Calculated properties

Q: What does GGA-PBEsol give for the Fe-Pt-Al compound Fe₃Pt₄Al in Pmmm, no. 47?
A: The lattice constant a is 3.672 Å, the lattice constant b is 3.850 Å, the lattice constant c is 7.694 Å, the density is 14.88 g/cm³ and the mean distance to the nearest neighbour is 2.631 Å.

Q: What does GGA-PBEsol give for the potassium ruthenium bismuth oxide KRuBi₂O₆ in R3, no. 146 (under biaxial strain of -3.6% in the (0001) plane)?
A: The lattice constant a is 5.559 Å, the lattice constant c is 16.38 Å, the density is 7.436 g/cm³, the mean distance to the nearest neighbour is 2.063 Å, the shortest distance from Bi to its first shell of neighbours is 2.175 Å and the longest distance from Bi to its first shell of neighbours is 2.523 Å.